crystal  symmetry  case  theory  remark  result  expt.
Co  P63/mmc  (30-32) surface, unreconstructed, terrace ending in a close pair of planes, vicinal to (10-11), second lowest-energy edge termination in PBEsol, whose least coordinated atom is Co with 6 neighbours  LDA on rescaled PBEsol geometries  not checked against measurements  work function 4.98 eV  Co (hcp, P63/mmc): work function 5 eV
Cu (copper)  Fm-3m, cubic  decohesion at a (111) layer of silver atoms substituting for copper, Ag sheet density 18.09 nm⁻² (1 per primitive in-plane cell), no net charge, cleaved between atomic layers 2.06 Å apart, then relaxed with Ag on the surface  r²SCAN  -  work function (of the face with Ag) 4.72 eV  -
Rh (rhodium metal)  Fm-3m, cubic  decohesion at a (111) layer of nickel atoms substituting for rhodium, Ni at the cleaved surface after relaxation, Ni areal density 4.0 nm⁻², i.e. 1 per 4 in-plane primitive cells, uncharged cell, interlayer spacing 2.19 Å at the cut  r²SCAN  r2SCAN probably overstates the clean faces' magnetism  work function (of the face with Ni) 4.96 eV  -